First-principles data

## monoclinic YScN<sub>2</sub> (space group C2/m, monoclinic)
HSE results
remark: doubtful: the step to a band edge, which was taken from another method's bands, may not hold here
calculated bandgap energy: 0.93 eV

## HgCd3S2Se2 (space group P3m1), +2% biaxial strain in the (0001) plane
GGA-PBE results
calculated bandgap energy: 0.21 eV

## rhombohedral Sn<sub>4</sub>S<sub>7</sub>Se (space group R3m, rhombohedral)
HSE06@PBE results
calculated bandgap energy: 1.68 eV

## cubic aluminium phosphide (space group F-43m, cubic), same cell size and shape as AlAs
GW (G₀W₀@PBE) results
calculated bandgap energy: 2.52 eV
experimental value: unstrained AlP (F-43m): band gap 2.45 eV (300 K, indirect)